First-principles data

crystal	case	functional	remark	forward activation barrier from the adsorbed reactant [eV]	E_TS − E(separately adsorbed products) [eV]	apparent activation barrier, referenced to the gas-phase reactant [eV]
the reaction SiH3CH3* → SiH2CH3* + H* on Si-terminated NiSi2(111) precovered with 15.6 Ni per nm²	1.15 nm² cell	r²SCAN+rVV10//rev-vdW-DF2	the same calculation in rev-vdW-DF2 missed its lab check on clean surfaces' barriers; the top lies below the separated reactants or products	-0.01	0.28	-1.97